r²SCAN predicts that K<sub>4</sub>N<sub>8</sub>TiU<sub>3</sub> [C2] has an occupation n_3d per Ti atom of 2.2, a mean energy of the filled titanium 3d states measured from the valence band edge of -3.16 eV, an occupation n_2p per N atom of 3.9 and a mean energy of the filled nitrogen 2p states measured from the valence band edge of -2.89 eV.